triclinic MgGaAlTe$_{2}$Se$_{2}$ (P1) by r2SCAN+rVV10 shifted to the HSE06 gap -> refractive index at long wavelengths 2.54, electronic permittivity 6.46, refractive index at 589 nm 2.76, birefringence at long wavelengths 0.060, birefringence at 589 nm 0.105, onset of direct absorption at 1 per μm 2.78 eV
monoclinic chlorate of potash (P2$_{1}$/m) by r2SCAN shifted to the HSE06 gap -> refractive index at long wavelengths 1.57, electronic permittivity 2.47, refractive index at 589 nm 1.59, birefringence at long wavelengths 0.177, birefringence at 589 nm 0.186, Abbe number 58 [measured: refractive index = 1.409 (monoclinic, at 589 nm, lower of two listed indices), size of the birefringence = 0.115 (at 589 nm)]
orthorhombic In$_{12}$Ga$_{4}$Rh$_{2}$O$_{15}$ (Pmn2$_{1}$) by r2SCAN shifted to the HSE06 gap -> refractive index at long wavelengths 2.57, electronic permittivity 6.58, refractive index at 589 nm 2.91, birefringence at long wavelengths 0.171, birefringence at 589 nm 0.338, onset of direct absorption at 1 per μm 2.60 eV
trigonal Mg$_{2}$CoCl$_{6}$ (P-31m) by r2SCAN+U+rVV10 shifted to the HSE06 gap -> refractive index at long wavelengths 1.75, electronic permittivity 3.07, refractive index at 589 nm 1.78, birefringence at long wavelengths 0.034, birefringence at 589 nm 0.037, Abbe number 46
monoclinic NaHgMnCl$_{5}$ (C2/c) by r2SCAN+U+rVV10 shifted to the HSE06 gap -> refractive index at long wavelengths 1.82, electronic permittivity 3.32, refractive index at 589 nm 1.87, birefringence at long wavelengths 0.041, birefringence at 589 nm 0.048, Abbe number 21
monoclinic KLiTmF$_{5}$ (P2$_{1}$/c) by r2SCAN shifted to the HSE06 gap -> refractive index at long wavelengths 1.45, electronic permittivity 2.11, refractive index at 589 nm 1.46, birefringence at long wavelengths 0.003, birefringence at 589 nm 0.003, Abbe number 110
rhombohedral Cs$_{2}$TlCl$_{3}$ (R-3c) by r2SCAN+rVV10 shifted to the HSE06 gap -> refractive index at long wavelengths 1.75, electronic permittivity 3.05, refractive index at 589 nm 1.79, birefringence at long wavelengths 0.040, birefringence at 589 nm 0.045, Abbe number 27
monoclinic C$_{12}$H$_{14}$Br$_{2}$I$_{4}$N$_{2}$Pb (P2$_{1}$/c) by r2SCAN+rVV10 shifted to the HSE06 gap -> refractive index at long wavelengths 2.01, electronic permittivity 4.04, refractive index at 589 nm 2.12, birefringence at long wavelengths 0.216, birefringence at 589 nm 0.230, Abbe number 11
monoclinic CuGa$_{2}$Se$_{3}$I (Cm) by r2SCAN+rVV10 shifted to the HSE06 gap -> refractive index at long wavelengths 2.63, electronic permittivity 6.92, refractive index at 589 nm 2.97, birefringence at long wavelengths 0.093, birefringence at 589 nm 0.155, onset of direct absorption at 1 per μm 1.97 eV
cubic Rb$_{4}$TlZn$_{3}$F$_{12}$ (Im-3m) by r2SCAN shifted to the HSE06 gap -> refractive index at long wavelengths 1.87, electronic permittivity 3.48, refractive index at 589 nm 1.34, onset of direct absorption at 1 per μm 1.41 eV, computed onset above band gap 0.00 eV, onset of direct absorption at 10 per μm 1.41 eV
monoclinic Ba$_{3}$Bi$_{2}$Se$_{6}$ (C2/m) by r2SCAN shifted to the HSE06 gap + spin-orbit coupling -> refractive index at long wavelengths 2.98, electronic permittivity 8.88, refractive index at 589 nm 3.79, birefringence at long wavelengths 0.260, birefringence at 589 nm 0.579, onset of direct absorption at 1 per μm 1.31 eV
rhombohedral Mg$_{3}$Cd(CO$_{3}$)$_{4}$ (R32) by r2SCAN shifted to the HSE06 gap -> refractive index at long wavelengths 1.66, electronic permittivity 2.76, refractive index at 589 nm 1.68, birefringence at long wavelengths 0.186, birefringence at 589 nm 0.195, Abbe number 63
monoclinic Y$_{2}$Cu$_{2}$O$_{5}$ (C2/m) by r2SCAN shifted to the HSE06 gap -> refractive index at long wavelengths 2.27, electronic permittivity 5.18, refractive index at 589 nm 2.44, birefringence at long wavelengths 0.701, birefringence at 589 nm 0.956, Abbe number 8.7
Pb2HgS2I2 (C2/m) by r2SCAN shifted to the HSE06 gap + spin-orbit coupling -> refractive index at long wavelengths 2.72, electronic permittivity 7.41, refractive index at 589 nm 3.06, birefringence at long wavelengths 0.086, birefringence at 589 nm 0.168, onset of direct absorption at 1 per μm 2.57 eV
tetragonal Mg$_{6}$CoMnO$_{8}$ (P4/mmm) by r2SCAN+U shifted to the HSE06 gap -> refractive index at long wavelengths 1.80, electronic permittivity 3.24, refractive index at 589 nm 1.83, birefringence at long wavelengths 0.018, birefringence at 589 nm 0.024, Abbe number 44
monoclinic ordered InI$_{0.2}$Br$_{0.8}$ (C2/m) by r2SCAN+rVV10 shifted to the HSE06 gap -> refractive index at long wavelengths 2.76, electronic permittivity 7.61, refractive index at 589 nm 3.35, birefringence at long wavelengths 0.106, birefringence at 589 nm 0.333, onset of direct absorption at 1 per μm 1.36 eV
rhombohedral EuGa$_{2}$As$_{2}$O$_{7}$ (R32) by r2SCAN shifted to the HSE06 gap -> refractive index at long wavelengths 1.77, electronic permittivity 3.13, refractive index at 589 nm 1.82, birefringence at long wavelengths 0.051, birefringence at 589 nm 0.045, onset of direct absorption at 1 per μm 2.72 eV
trigonal SrHoInBr$_{6}$ (P-31c) by r2SCAN+rVV10 shifted to the HSE06 gap -> refractive index at long wavelengths 1.89, electronic permittivity 3.57, refractive index at 589 nm 1.95, birefringence at long wavelengths 0.020, birefringence at 589 nm 0.020, Abbe number 19
C9H7FeO4 (P-1) by r2SCAN+rVV10 shifted to the HSE06 gap -> refractive index at long wavelengths 1.88, electronic permittivity 3.52, refractive index at 589 nm 1.94, birefringence at long wavelengths 0.107, birefringence at 589 nm 0.164, Abbe number 16
rhombohedral GdOF (gadolinium oxyfluoride) (R-3m) by r2SCAN shifted to the HSE06 gap -> refractive index at long wavelengths 1.82, electronic permittivity 3.30, refractive index at 589 nm 1.84, birefringence at long wavelengths 0.023, birefringence at 589 nm 0.025, Abbe number 57 [measured: GdOF (phase not stated): refractive index = 1.8 (at 589 nm)]
monoclinic SrAgSbSe$_{3}$ (P2$_{1}$/m) by r2SCAN+rVV10 shifted to the HSE06 gap -> refractive index at long wavelengths 3.19, electronic permittivity 10.1, refractive index at 589 nm 3.94, birefringence at long wavelengths 0.190, birefringence at 589 nm 0.532, onset of direct absorption at 1 per μm 1.54 eV
orthorhombic CeIn$_{2}$WO$_{8}$ (Cmmm) by r2SCAN shifted to the HSE06 gap -> refractive index at long wavelengths 2.12, electronic permittivity 4.51, refractive index at 589 nm 2.19, birefringence at long wavelengths 0.195, birefringence at 589 nm 0.218, Abbe number 25
triclinic CuMoF$_{6}$ (P-1) by r2SCAN+U shifted to the HSE06 gap -> refractive index at long wavelengths 1.75, electronic permittivity 3.08, refractive index at 589 nm 1.99, birefringence at long wavelengths 0.136, birefringence at 589 nm 0.465, onset of direct absorption at 1 per μm 2.25 eV
monoclinic Ag$_{3}$Rh$_{2}$NpS$_{6}$ (C2/m) by r2SCAN shifted to the HSE06 gap -> refractive index at long wavelengths 3.86, electronic permittivity 14.9, refractive index at 589 nm 3.73, birefringence at long wavelengths 0.464, birefringence at 589 nm 0.334, onset of direct absorption at 1 per μm 1.13 eV
trigonal AcAgCr$_{2}$O$_{8}$ (P-3m1) by r2SCAN shifted to the HSE06 gap -> refractive index at long wavelengths 2.13, electronic permittivity 4.52, refractive index at 589 nm 2.26, birefringence at long wavelengths 0.065, birefringence at 589 nm 0.094, Abbe number 9.0
triclinic PtVS$_{4}$ (P1) by r2SCAN+rVV10 shifted to the HSE06 gap -> refractive index at long wavelengths 3.48, electronic permittivity 12.1, refractive index at 589 nm 3.94, birefringence at long wavelengths 0.856, birefringence at 589 nm 1.414, onset of direct absorption at 1 per μm 1.16 eV
rhombohedral CaPb$_{2}$I$_{6}$ (R-3m) by r2SCAN shifted to the HSE06 gap + spin-orbit coupling -> refractive index at long wavelengths 2.39, electronic permittivity 5.69, refractive index at 589 nm 2.69, birefringence at long wavelengths 0.064, birefringence at 589 nm 0.190, onset of direct absorption at 1 per μm 2.22 eV
hexagonal CaBi$_{4}$Si$_{3}$O$_{13}$ (P6$_{3}$) by r2SCAN shifted to the HSE06 gap + spin-orbit coupling -> refractive index at long wavelengths 2.09, electronic permittivity 4.38, refractive index at 589 nm 2.16, birefringence at long wavelengths 0.036, birefringence at 589 nm 0.046, Abbe number 22
triclinic K$_{9}$Sm$_{3}$Si$_{12}$O$_{32}$F$_{2}$ (P-1) by r2SCAN shifted to the HSE06 gap -> refractive index at long wavelengths 1.55, electronic permittivity 2.41, refractive index at 589 nm 1.56, birefringence at long wavelengths 0.012, birefringence at 589 nm 0.012, Abbe number 70
orthorhombic K$_{2}$Rh$_{3}$S$_{4}$ (Fmmm) by r2SCAN shifted to the HSE06 gap -> refractive index at long wavelengths 2.69, electronic permittivity 7.21, refractive index at 589 nm 3.06, birefringence at long wavelengths 0.327, birefringence at 589 nm 0.750, onset of direct absorption at 1 per μm 1.77 eV
triclinic (C$_{12}$H$_{14}$N$_{2}$)Cl$_{2}$ (P-1) by r2SCAN+rVV10 shifted to the HSE06 gap -> refractive index at long wavelengths 1.82, electronic permittivity 3.32, refractive index at 589 nm 1.89, birefringence at long wavelengths 0.425, birefringence at 589 nm 0.504, Abbe number 14
trigonal TlCrTeO$_{6}$ (P-31c) by r2SCAN shifted to the HSE06 gap -> refractive index at long wavelengths 2.20, electronic permittivity 4.86, refractive index at 589 nm 2.35, birefringence at long wavelengths 0.104, birefringence at 589 nm 0.174, onset of direct absorption at 1 per μm 1.96 eV